compound, space group, case, measured, method, remark, heat of formation [eV per atom]
δ-hafnium mononitride, -, -, formation enthalpy -88.24 kcal/mol (cubic), PET-MAD-S 1.6 (machine-learned potential), -, -1.9
Cd1 S5 Zn4, R3m, -, -, DFT (PBEsol), doubtful: it includes the strain energy of another functional's geometry, -0.8
Ba3 Cd1 F8, Pm-3m, -, -, PBE+D3(BJ), -, -3.5
TiMo2SnS8, C2/m, -, -, DFT (r2SCAN), doubtful: it includes the strain energy of another functional's geometry, -0.8
WC-type tantalum monocarbide, -, -, "TaC (rock-salt, Fm-3m): formation enthalpy -144.8 kJ/mol (298 K)", SevenNet-0 (machine-learned potential), -, -0.3
Zn4SeTe3, Pm, -, -, DFT (PBEsol), -, -0.4
Bi1 Fe2 La1 O6, R3, -, -, RPBE, -, -1.7
Ge1 Ni1 Pt1 Si1, Pmc21, -, -, LAK, doubtful: it includes the strain energy of another functional's geometry, -0.3
Al1 In1 O3, R3, -, -, DFT (PBE), -, -2.2
Cu1 O8 Sb1 Te2, Pm, -, -, DFT (PBEsol), -, -0.8
Ca1 Hf2 O6 Sr1, P4/mmm, -, -, DFT (r2SCAN), -, -3.7
Co2 Ni3 Si10, R-3m, -, -, DFT (PBEsol), -, -0.5
Hf1 Pt1 S2 Te2, Cm, -, -, DFT (PBEsol), -, -0.7
Al2 Cu1 Ti3, P2/m, -, -, PET-OMat-S (machine-learned potential), -, -0.3
Pb1 V3, P63/mmc, -, -, DFT (r2SCAN), -, 0.2
LiGaSe2 (lithium selenogallate), Ima2, -, -, DFT (PBEsol), -, -0.8
Bi2 Ge1 Sb2 Se7, P3m1, -, -, DFT (LDA), doubtful: it includes the strain energy of another functional's geometry, -0.3
Si9Ge3N16, P1, -, -, DFT (PBE), -, -0.8
Ag1 F6 Na5, P2/m, -, -, DFT (LDA), doubtful: it includes the strain energy of another functional's geometry, -2.5
C1 Ge2 Pb1, P-6m2, -, -, PW91, -, 0.7
In1 N2 Sc1, I-42d, -, -, PET-OMAD-S (machine-learned potential), -, -0.9
Cu2 Mg1 O4 Zr1, P-6m2, -, -, AM05, doubtful: it includes the strain energy of another functional's geometry, -1.7
Nb1 Te4 W1, P-6m2, -, -, MACE-MPA-0 (machine-learned potential), doubtful: it includes the strain energy of another functional's geometry, -0.3
HfPtS2Se2, P3m1, -, -, rev-vdW-DF2, -, -1.0
Fe2 O5 Sr2, Ima2, spins ferromagnetic, Fe2 O5 Sr2 (Ima2): formation enthalpy -509.6 kcal/mol (298 K), DFT (PBEsol), -, -2.1
Al2 Co1 Ru1, I41/amd, -, -, DFT (PBEsol), -, -0.6
O1 Zr3, R-3c, -, -, DFT (PBE), -, -1.4
O6 Pb1 Sr1 Zr2, I-42m, -, -, DFT (PBE), doubtful: it includes the strain energy of another functional's geometry, -2.9
Hf2 O9 Sr3 Zr1, P4/mmm, -, -, DFT (LDA), doubtful: it includes the strain energy of another functional's geometry, -3.9
Ni1 Pt1 Si1, F-43m, -, -, DFT (PBEsol), doubtful: it includes the strain energy of another functional's geometry, -0.6
As1 Ge1 P1 Zn1, I212121, -, -, PBE+D3(BJ), doubtful: it includes the strain energy of another functional's geometry, -0.1
Br1 P1 W1, P-6m2, -, -, DFT (LDA), -, 0.0